Task: estimate the r²SCAN+rVV10 result for a surface O atom (bonded to Ga and Zn, and to Sn of the adsorbate; 0.8 Å below the adsorbate-free surface's top heavy atom) beside the adsorbed product of the step O-SnBr3* + H2O → O-SnBr2(OH)* + HBr (earlier: SnBr4 binds at O-H and loses Br as HBr) on amorphous InGaZnO4 with 6.9 OH groups/nm² (coverage 0.86 per nm²) (remark: one small patch, and a learned potential made the glass; the surface is metastable, as it has a lower form; the product may have lower forms).
Answer: bond length O-Ga 1.83 Å, bond length O-Zn 1.87 Å and bond length O-Sn (to the adsorbate) 2.10 Å

Task: estimate the r²SCAN on r²SCAN+rVV10 geometries result for the adsorbed product of the step O-Ti(OiPr)3* + H2O → O-Ti(OH)(OiPr)2* + iPrOH (earlier: Ti(OiPr)4 binds at O-H and loses OiPr as iPrOH) on amorphous Ta2O5 with 4.7 OH groups/nm² (coverage 0.79 per nm²) (remark: one small patch, and a learned potential made the glass; the surface is metastable, as it has a lower form; the product may have lower forms).
Answer: shift of the vacuum level by the adsorbate (relative to the adsorbate-free surface) 0.21 eV

Task: estimate the r²SCAN result for an O atom (bonded to 2 In, 1 Ga and 1 Zn; 2.86 Å from the defect) at an O vacancy (charge 0; the missing O was bonded to 1 In and 2 Ga; nearest metals Ga at 1.1 Å, Ga at 1.7 Å, In at 2.6 Å, In at 3.0 Å and Zn at 3.3 Å) in amorphous InGaZnO_x (In/Ga/Zn molar ratio 2/1/1) (remark: such values missed their lab check; a learned potential made the glass; the sign means little, as η is near 1).
Answer: quadrupole coupling C_Q of ¹⁷O 1.48 MHz and field-gradient asymmetry η 0.96

Task: estimate the PBEsol on HSE06 geometries result for Al on Ga's site next to Mn on Ga's site in wurtzite GaN (P63mc) (charge 0, spin 2, about Cs symmetry, nucleus: Ga with 4 N at 1.94 to 1.97 Å, 3.15 Å from the atom with the most spin, mean of 2 alike) (remark: the isotropic part lacks core polarization).
Answer: isotropic ⁶⁹Ga hyperfine coupling a 14.6 MHz and axial ⁶⁹Ga hyperfine coupling b (A∥ = a + 2b) 0.84 MHz

Task: estimate the result of a mean-field microkinetic model on rev-vdW-DF2 (worse than guessing on published processes) for thermal ALD of Cu on Cu(111) from [CuI]3, then (CH3)3CNH2 (doses: 10 Pa for 2 s then 100 Pa for 10 s, with 5 s purges) (remark: this model missed its lab check; growth may be false or begin too cold, as the functionals may put it too far downhill; no growth of Cu; growth may be false, as a reactant would probably just condense).
Answer: net Cu growth per cycle (100 °C) 0.00 atoms/nm²

Task: estimate the RPBE at r²SCAN's lattice result for B on Ga's site next to interstitial H in zinc-blende GaAs (F-43m) (charge +1, Cs symmetry, local vibrational mode: the 3rd highest of 6) (remark: the structure may be metastable in r2SCAN).
Answer: harmonic wavenumber (64-site cell, one k-point) 531 cm-1

Q: What does HSE give for In on Hf's site in HfO2 (Pca21) (net spin 1 μB at charge -2 and 0 μB at charge -3) (remark: one charge is never the lowest (negative U); the same atoms are lower as another defect; such values missed their lab check)?
A: The relaxation energy (charge -2, from the geometry of charge -3) is 1.52 eV, the Huang Rhys factor (charge -2, from the geometry of charge -3) is 73, the effective phonon energy (charge -2, along the -2/-3 configuration coordinate) is 18 meV, the effective phonon energy (charge -3, along the -2/-3 configuration coordinate) is 22 meV and the emission width at 0 K (hole capture at charge -3) is 0.50 eV.

Q: What does RPBE//rev-vdW-DF2 give for CH3CH2OH* decomposition to CH3CH2O* + H* over Mo(110) in the presence of coadsorbed ethylcyclopentadienyl (EtCp) at 2.3 nm⁻² (1.75 nm² cell)?
A: The reverse activation barrier from the separately adsorbed products is 1.65 eV.

Task: estimate the ωB97M-V//ωB97X-D3(BJ) result for the gas-phase ion-pair formation e⁻ + SbCl3(py) → SbCl2(py)⁺ + Cl⁻ + e⁻ (py: pyridine) (remark: not checked against measurements).
Answer: thermochemical threshold energy at 0 K 5.82 eV

Task: estimate the transition-state theory on PBEsol result for a single Si adatom on diamond(111):H with every top C atom bearing one H (remark: the same calculation in r2SCAN+rVV10 missed its lab check on barriers; the prefactor is assumed, and may be tenfold off; only a scale, as the barrier is under 3 kT).
Answer: rate per path of hopping in the easiest direction (25 °C) 4.8e+11 s⁻¹, rate per path of hopping in the easiest direction (100 °C) 1e+12 s⁻¹, rate per path of hopping in the easiest direction (250 °C) 2.5e+12 s⁻¹ and rate per path of hopping in the easiest direction (400 °C) 4.5e+12 s⁻¹

Task: estimate the HSE result for V_Al near the SiO2/Al0.25Ga0.75N interface on the polar faces of Al0.25Ga0.75N (3.1 Å into the Al0.25Ga0.75N from interface 1, the metal face, (0001), of Al0.25Ga0.75N against SiO2, at a site bonded to 4 N) (remark: one site in one model; this method missed its lab check; includes rebonding).
Answer: vertical level above valence band of Al0.25Ga0.75N (charge 0 to -1) 2.16 eV, relaxation energy after the vertical transition (charge 0 to -1) 0.86 eV, vertical level above valence band of Al0.25Ga0.75N (charge -1 to 0) 0.58 eV, relaxation energy after the vertical transition (charge -1 to 0) 0.71 eV and mass-weighted displacement ΔQ between the charge states (0/-1) 12.2 amu^½ Å

Task: estimate the ωB97M-V/SMD//B3LYP-D4 result for the third intermediate in the aqueous cleavage of the Si-O bond of Si(OSiH3)2F-OSiH3 (a cluster model of SiO2) by HF with H3O⁺ (3 further explicit waters, etchant at 1 mol/L, its parts already together, associative path; at this point: adduct).
Answer: Si-O Wiberg bond order (bond to the leaving group) 0.37, intrinsic atomic orbital charge on the central Si 1.97 e and intrinsic atomic orbital charge on the leaving O -0.83 e

Q: What does r²SCAN give for an O atom (bonded to 3 In and 1 Ga; to 3 In, 1 Ga and 1 Zn without the defect; 4.00 Å from the defect) at an O vacancy (charge 0; the missing O was bonded to 4 In; nearest metals In at 1.9 Å, In at 2.3 Å, In at 2.6 Å, In at 2.6 Å and In at 2.8 Å) in amorphous In-Ga-Zn oxide (In:Ga:Zn = 3:1:1) (remark: not checked against measurements; a learned potential made the glass; it may ionize in a larger cell; with the core hole its sign may differ)?
A: The initial-state O 1s binding-energy shift (relative to its element's mean in the defect-free film) is 0.08 eV and the initial-state O 1s binding-energy shift (relative to the same atom without the defect) is -0.01 eV.

Q: What does HSE give for a defect pair of Sn-site In and Sn-site In (In_Sn–In_Sn) in cassiterite (tin(IV) oxide) (charge +1, spin 3/2, about C1 symmetry, nucleus: In with 6 O at 2.06 to 2.29 Å, part of the defect, 2.22 Å from the atom with the most spin) (remark: a lower, rearranged state exists; a state with opposed spins is lower; the ground state is unsure; the isotropic part lacks core polarization)?
A: The isotropic ¹¹⁵In hyperfine coupling a is -39.7 MHz and the axial ¹¹⁵In hyperfine coupling b (A∥ = a + 2b) is -0.62 MHz.

Task: estimate the RPBE//rev-vdW-DF2 result for the decomposition of SiH2Cl2* to SiH2Cl* + Cl* over silicon-terminated Mo3Si(110) with preadsorbed molybdenum (17.7 atoms/nm²) (1.35 nm² cell) (remark: an adsorbed state may be short-lived; it may split as it lands; a reactant or product has no intact minimum; further bonds break past the saddle).
Answer: activation barrier from the adsorbed reactant 0.04 eV

Task: estimate the r²SCAN result for a defect pair of O-site N and an O vacancy defect (N_O–Vac_O) in zircon-type ZrSiO4 (in the lowest form on its migration path) (remark: a rival form or path lies close; not checked against measurements).
Answer: lowest principal value of the elastic dipole (positive if it expands the crystal) (charge -1, Fermi level at the valence band top) -3.1 eV, middle principal value of the elastic dipole (positive if it expands the crystal) (charge -1, Fermi level at the valence band top) 0.4 eV and highest principal value of the elastic dipole (positive if it expands the crystal) (charge -1, Fermi level at the valence band top) 1.0 eV

Q: What does r²SCAN ΔSCF on r²SCAN+rVV10 geometries give for an N atom (bonded to 2 H and N, and to Ti of the surface) of intact adsorbed N2H4 on bare (101) surface of anatase TiO2 (coverage 0.86 per nm²) (remark: not checked against measurements)?
A: The core-level N 1s binding-energy shift (relative to N bonded to 2 H and N in gaseous N2H4) is 0.22 eV, the initial-state part of the N 1s shift (relative to N bonded to 2 H and N in gaseous N2H4) is 2.30 eV and the final-state (screening) part of the N 1s shift (relative to N bonded to 2 H and N in gaseous N2H4) is -2.08 eV.

Task: estimate the r²SCAN result for an O atom (neighbours Ga at 1.87 Å (which has 5 O), Zn at 1.91 Å (5 O), In at 2.15 Å (4 O); 2.62 Å from the defect) at an O vacancy holding one H (charge 0; as H on metal; the missing O was bonded to 2 In and 1 Ga; nearest metals Ga at 2.0 Å, In at 2.1 Å, In at 2.2 Å, In at 3.2 Å and Zn at 3.3 Å) in amorphous InGaZnO_x (In/Ga/Zn molar ratio 1/2/1) (remark: a learned potential made the glass; it may ionize in a larger cell; this form is never the stable one in HSE06).
Answer: net s spin on the atom (in its PAW sphere) 0.003 electrons and net p spin on the atom (in its PAW sphere) 0.024 electrons

Task: estimate the ωB97M-V//ωB97X-D3(BJ) result for the gas-phase protolysis Ru(dmpd)2 + HI → Ru(dmpd)I + Hdmpd (Hdmpd: 2,4-dimethyl-1,3-pentadiene, dmpd: 2,4-dimethylpentadienyl).
Answer: Eckart tunneling factor at the highest transition state (100 °C) 1, Eckart tunneling factor at the highest transition state (200 °C) 1, Eckart tunneling factor at the highest transition state (300 °C) 1 and Eckart tunneling factor at the highest transition state (400 °C) 1

Task: estimate the r²SCAN+rVV10 result for the band of the C-C stretch of CH2 bonded to two C (mixed with the skeletal bend at CH2 bonded to two C; C-C stretch of CH2 bonded to C and N; one mode per cell) at the reacting site after the step O-H* + SiMe3(NC4H8) → O-SiMe2(NC4H8)* + CH4 on SiO2(101) (α-cristobalite, 4.9 single silanols/nm²) (1.6 nm² cell) (remark: not checked against measurements; the product may have lower forms).
Answer: infrared intensity (per cell, field normal to the surface) 0.0 km/mol

Q: What does r²SCAN molecular dynamics give for the recoil ejection of O from the surface of fluorinated bixbyite Y2O3(111), with 3.1 bridging F per nm² (kick along the outward normal to the O atom, which has 4 O-Y bonds to the surface and lies 1.78 Å below the highest atom, 1.94 nm² cell at 0 K, one trajectory after a recoil of 12.23 eV)?
A: The magnetic moment within the O's atomic spheres (at 4.48 fs) is 0.00 μB, the magnetic moment within the O's atomic spheres (at 9.16 fs) is 0.00 μB, the magnetic moment within the O's atomic spheres (at 13.35 fs) is 0.00 μB, the magnetic moment within the O's atomic spheres (at 19 fs) is 0.37 μB, the magnetic moment within the O's atomic spheres (at 25.59 fs) is 0.67 μB and the magnetic moment within the O's atomic spheres (at 31.81 fs) is 0.75 μB.

Q: What does HSE06 on r²SCAN geometries give for an O atom (bonded to 2 In and 1 Ga; 3.61 Å from the defect) at interstitial H (charge +1; as a hydroxyl; nearest metals Ga at 2.4 Å, Ga at 2.4 Å, In at 2.8 Å, In at 2.9 Å and Ga at 3.0 Å) in amorphous In-Ga oxide (In:Ga = 1:1) (remark: such values missed their lab check; a learned potential made the glass; includes a lasting rearrangement of the glass)?
A: The quadrupole coupling C_Q of ¹⁷O is 6.60 MHz.

Q: What does RPBE//rev-vdW-DF2 give for the reaction Ti(N(CH3)2)4* → Ti(CH3NCH2)(N(CH3)2)3* + H* on Si-terminated C54-TiSi2(111) precovered with 8.8 Si per nm² (1.82 nm² cell) (remark: the search may have missed a lower arrangement of the layer; the reactant is unbound in this method, so this means little)?
A: The activation barrier from the adsorbed reactant is 1.22 eV.

Q: What does rev-vdW-DF2//r²SCAN+rVV10 give for H-passivated 4H-SiC(0001), one H per surface Si, after H→I exchange of 12.2 atoms per nm² (0.98 nm² cell) (remark: a rebuilt layer, which a real surface needn't reach; on the hexagonally stacked one of this polytype's two terraces; r2SCAN+rVV10 missed its lab check on level shifts)?
A: The shift of the vacuum level from the unmodified surface (against the potential deep in the slab) is 0.77 eV.

Q: What does PBEsol (partly with r²SCAN force constants) + T-matrix and Boltzmann transport give for Ga-site Ni (Ni_Ga) in β-gallium sesquioxide (octahedral Ga site, charge +1, no free-carrier scattering, 1e20 defects/cm³, averaged over directions) (remark: the same calculation in r2SCAN missed its lab check on dopants that give free carriers; the change in the bonds probably reaches beyond the atoms calculated)?
A: The lattice thermal conductivity at 300 K (with only the defect's mass change) is 16.9 W/(m K).

Q: What does HSE06 on r²SCAN+rVV10 geometries give for rock salt Zn0.67Mg0.33O with Ce on 4.17% of the cation sites and compensating vacancies on 4.17% of the cation sites (stress-free, one quasi-random Zn28Mg16Ce2O48 cell) (remark: this method missed its lab check)?
A: The calculated band gap (counting any defect levels) is 3.28 eV.

Q: What does PBEsol on r²SCAN geometries give for vacancy-mediated migration of La in ScAl (Pm-3m, no. 221) (starting from La on Al's site and a vacancy of Al, whose lowest pair has La moved to Sc's site) (remark: not checked against measurements; the whole cell distorts, so it may depend on the cell's size; an upper bound; activation energies built on it missed their lab check)?
A: The migration barrier (in all three dimensions) is 3.03 eV and the top of the highest hop in which the guest moves (above the lowest guest-vacancy pair) is 1.75 eV.

Task: estimate the ωB97M-V/SMD//B3LYP-D4 with no outer waters result for aqueous [Pb(C4H5O6)(H2O)4]⁺ (roughly square pyramidal, singlet, ligand bound by 1 carboxyl O, protonated at alcohol O ×2 and carboxyl O; ligand, in any protonation state: L-tartrate).
Answer: HOMO energy -10.320 eV, LUMO energy (may be a diffuse state) 0.539 eV, continuum solvation energy -440.6 kJ/mol and dipole moment (about the center of mass) 20.26 D

Task: estimate the r²SCAN result for a Zn atom (bonded to 4 O; 3.54 Å from the defect) at interstitial H (charge -1; as H on metal; nearest metals Zn at 1.6 Å, Zn at 1.8 Å, Zn at 3.1 Å, Zn at 3.2 Å and Ga at 3.3 Å) in a-Ga-Zn-O (cation ratio Ga:Zn = 1:5) (remark: such values missed their lab check; a learned potential made the glass; usually not the lowest form at this charge; the sign means little, as η is near 1).
Answer: quadrupole coupling C_Q of ⁶⁷Zn 17.5 MHz and field-gradient asymmetry η 0.90

Q: What does transition-state theory on PBEsol give for a single Pd adatom at a triangular-microfacet step edge (B step) on the (111) face of Rh (remark: the same calculation in r2SCAN+rVV10 missed its lab check on barriers)?
A: The rate per path of hopping on the terrace (25 °C) is 5.4e+09 s⁻¹, the rate per path of hopping on the terrace (100 °C) is 1.7e+10 s⁻¹ and the rate per path of hopping on the terrace (250 °C) is 6.4e+10 s⁻¹.

Task: estimate the RPBE result for F diffusion along the Σ9 (114)[1-10] symmetric tilt grain boundary in bcc W (remark: the same calculation in r2SCAN missed its lab check).
Answer: energy of the substitutional F above the most stable state of F there 0.85 eV and energy of the interstitial F above the most stable state of F there 0.00 eV

Task: estimate the binary-encounter-Bethe (BEB) theory on G0W0 levels//ωB97X-D3(BJ) result for gaseous InMe2(NEt2) (name: (diethylamido)dimethylindium) (remark: not checked against measurements).
Answer: total electron-impact ionization cross section at 8 eV 0.0729 Å², total electron-impact ionization cross section at 10 eV 0.584 Å², total electron-impact ionization cross section at 12 eV 1.51 Å², total electron-impact ionization cross section at 15 eV 4.20 Å², total electron-impact ionization cross section at 20 eV 9.97 Å² and total electron-impact ionization cross section at 30 eV 18.2 Å²